{"compound": "TiP-type zirconium monoarsenide", "space_group": "P6_3/mmc", "system": "applied [11-20]–[0001] shear of +1.8%", "method": "MACE-MPA-0 (machine-learned potential)", "strain energy [meV/atom]": 2.405, "τ_shear [GPa]": 2.086}
{"compound": "Ba2RuRhGe2", "space_group": "P-4m2", "system": "uniaxially strained by -0.5% along [100]", "method": "DFT-HSE06", "calculated electronic band gap [eV]": 0.00}
{"compound": "Y3InN", "space_group": "Pm-3m", "system": "under biaxial strain of +2.25% in the (001) plane", "method": "BEEF-vdW", "density of states within about 0.2 eV of the Fermi energy [states/eV per atom]": 0.447, "strain energy [meV/atom]": 12.71, "direction-averaged in-plane stress σip (positive for tension) [GPa]": 3.864}
{"compound": "WMoCoAl", "space_group": "F-43m", "method": "DFT-HSE06", "calculated electronic band gap [eV]": 0.00}
{"compound": "Al2TeSe4", "space_group": "I4/m", "method": "DFT-PBEsol", "average ε∞": 9.593, "n∞ (orientational average)": 3.097}
{"compound": "K2CaSn2S4", "space_group": "C2/m", "system": "+1.2% biaxial strain in the (100) plane", "method": "DFT-PBEsol", "remark": "doubtful", "static k value": 14.1}
{"compound": "In2TeS", "space_group": "Pmn2_1", "system": "uniaxially strained by +1.2% along [001]", "method": "DFT-PBEsol", "frequency of the lowest Γ-point optical mode (negative values denote imaginary frequencies) [cm⁻¹]": 32.32, "lattice thermal conductivity at 300 K, averaged over x, y and z [W/m-K]": 1.714, "mean κ_lat of the monoisotopic crystal at T = 300 K [W/m-K]": 1.720}
{"compound": "AgAu3In8", "space_group": "Pm-3m", "method": "PET-OMAD-S (machine-learned potential)", "polycrystalline transverse sound velocity [km s⁻¹]": 1.197, "θD from elastic constants [K]": 141.1}
{"compound": "Mn4Co4BiSb3", "space_group": "P-43m", "system": "in the unit cell of Mn4Rh4BiSb3", "method": "DFT-r2SCAN", "remark": "doubtful: the cells may be in different spin or electronic states, so their differences needn't come from the stated change", "net spin moment [μ_B/atom]": 1.78}
{"compound": "Ca5VO6", "space_group": "C2/m", "method": "MVS", "remark": "not the ground state", "maximum spin magnetic moment on a single atom [μB]": 2.597}
{"compound": "Y2SeH4", "space_group": "R-3m", "method": "DFT-HSE06", "calculated electronic band gap [eV]": 1.94}
{"compound": "La2NiCuC", "space_group": "P4/mmm", "method": "DFT-PBEsol", "density of states within about 0.2 eV of the Fermi energy [states/eV per atom]": 0.832, "arithmetic mean of the Voigt and Reuss shear moduli [GPa]": 35.48, "Young's modulus E in the Hill approximation [GPa]": 94.33, "C11 [GPa]": 165.0, "C12 [GPa]": 43.65, "C13 [GPa]": 45.36}
{"compound": "ZrWMo", "space_group": "I4mm", "method": "RPA@r2SCAN", "enthalpy of formation [eV/atom]": 0.01}
{"compound": "KCu2BiCl6", "space_group": "R-3", "method": "DFT-HSE06", "calculated electronic band gap [eV]": 3.46}
{"compound": "MgHg2S3", "space_group": "Cmc2_1", "method": "DFT-PBEsol", "mh* (harmonic average over directions) [m₀]": 0.300, "arithmetic mean of the Voigt and Reuss shear moduli [GPa]": 16.12, "Young's modulus E in the Hill approximation [GPa]": 44.30, "Poisson's ratio (Hill)": 0.374, "longitudinal acoustic velocity (polycrystalline average) [km s⁻¹]": 3.676, "polycrystalline transverse sound velocity [km s⁻¹]": 1.649}
{"compound": "LaTaNbCu2", "space_group": "I-4m2", "method": "DFT (LDA)", "density of states within about 0.2 eV of the Fermi energy [states/eV per atom]": 1.298}